Simulation summary

| compound | space group | method | G [GPa] | Young's modulus (Y) [GPa] |
|---|---|---|---|---|
| triclinic Mn3TiO8 | P-1, no. 2 | r2SCAN+U | 81 | 211 |